Calculated properties

α-cristobalite SiO2(101) with 4.9 NH2 per nm², band of the rock of CH3 bonded to C (the 2nd highest in wavenumber of 4 such; 3 modes per cell) at the reacting site after the step N-H* + Hf(NEtMe)4 → N-Hf(NEtMe)3* + HNEtMe, 1.6 nm² cell by r²SCAN+rVV10 (remark: such values missed their lab check in r2SCAN+rVV10; one of several forms of this termination; the product may have lower forms) -> harmonic wavenumber (intensity-weighted mean) 1072 cm-1
otherwise H-passivated Si(001)-(2×1) surface, band of the symmetric Si-H stretch of SiH2 bonded to Ge and Si (one mode per cell) at the reacting site after the step Si2H6(g) → Si2H5* + H* (at the two atoms of one dimer (bare Si and bare Ge)), simulation cell of 2.4 nm² by r²SCAN+rVV10 (remark: the product may have lower forms) -> harmonic wavenumber 2175 cm-1, anharmonic wavenumber (Morse estimate) 2097 cm-1, harmonic wavenumber with D in place of H 1557 cm-1